First-principles data

* (001) weberite-type Ag2NiGaF7 surface, F termination above 2 F, from the bulk band edges: r²SCAN+U IP 6.82 eV
* Ni2V2O7 in P21/c, (001) surface, ending in O (out of NiVO) over half a plane of O, NiV (out of NiVO) and O, from the bulk band edges: r²SCAN+U IP 8.23 eV
* (101) MgTiN2 surface in I41/amd, MgN termination above TiN, from the bulk band edges: r²SCAN IP 3.62 eV
* (001) infinite-layer CaCuO2 surface, a half-occupied layer of CuO2 termination above Ca, from the bulk band edges: r²SCAN IP 5.67 eV
* (10-2) Cs6Cr2O7 surface in P21/c, CsO termination above Cs, from the bulk band edges: r²SCAN+U (remark: The ionisation energy lies outside the usual range, so it may be wrong) IP 1.29 eV
* (210) cubic perovskite rubidium nickel fluoride surface, 0.5 F (out of NiF2) termination above RbF0.5 (out of RbF) and NiF2, from the bulk band edges: r²SCAN+U IP 6.98 eV
* (111) rock-salt lead(II) selenide surface, a half-occupied layer of Pb termination above Se, from the bulk band edges: r²SCAN+rVV10 IP 3.99 eV
* YMgScSe4 in Imma, (001) surface, ending in half a plane of Mg over Sc2Se4, from the bulk band edges: HSE06 IP 6.30 eV
* (11-1) Cu2HgSiTe3Se surface in Cm, a half-occupied layer of Hg termination above Se, from the bulk band edges: r²SCAN+rVV10 IP 4.63 eV
* (10-10) La3CoAlS7 surface in P63, S termination above 2 Co, from the bulk band edges: r²SCAN IP 6.20 eV
* (001) orthorhombic lithium superoxide surface, a half-occupied layer of LiO2 termination above LiO2, from the bulk band edges: HSE06 IP 5.95 eV
* (001) SrMgGe surface in Pnma, Sr termination above Ge, from the bulk band edges: HSE06 IP 2.18 eV
* (100) TlAlI4 surface in P21/c, 2 I termination above Tl, from the bulk band edges: r²SCAN+rVV10 IP 6.52 eV
* Si2BAs in I-42d, (101) surface, ending in Si over As, from the bulk band edges: r²SCAN IP 4.76 eV
* KCrP2S7 in C2, (10-1) surface, ending in S over S, P, S, KCrS3, S and P, from the bulk band edges: r²SCAN IP 6.06 eV
* (110) stannous oxide surface in Cmce, O termination above Sn, pattern: 2 of 2 that end so, from the bulk band edges: r²SCAN+rVV10 IP 5.05 eV [measured: SnO (P4/nmm): ionisation energy 4.65 eV (film, p-type, measured in air, photoelectron spectroscopy in air)]
* KEuPdO3 in C2/m, (201) surface, ending in O over Eu, from the bulk band edges: r²SCAN IP 3.98 eV
* Cu2FeSnSe4 in I-42m, (110) surface, ending in half a plane of Se over FeSnSe2, from the bulk band edges: r²SCAN IP 5.30 eV
* (010) Ba(OH)2·H2O surface in Pmc21, OH termination above 2 H, from the bulk band edges: r²SCAN+rVV10 IP 5.81 eV
* barium manganate(V) in R-3m, (10-11) surface, a half-occupied layer of Ba termination above Ba and O, from the bulk band edges: r²SCAN+U IP 3.63 eV
* MgZn2S3 in Cmc21, (110) surface, ending in MgZnS2 over Zn2S2, from the bulk band edges: r²SCAN IP 6.31 eV
* (110) C18H30CdN4O6S2 surface in P-1, H (out of C3H) termination above H, H (out of CNH), C (out of CH), H, a half-occupied layer of H, H (out of CH), CN (out of CNH), CH, 2 H, OH3, 3 C (out of C3H) and C, from the bulk band edges: r²SCAN+rVV10 IP 5.10 eV
* (111) BaSrMnWO6 surface in F-43m, a half-occupied layer of Mn termination above BaO3, from the bulk band edges: HSE06 IP 3.75 eV
* (101) lanthanum copper oxytelluride surface in P4/nmm, La termination above CuO, from the bulk band edges: HSE06 IP 3.18 eV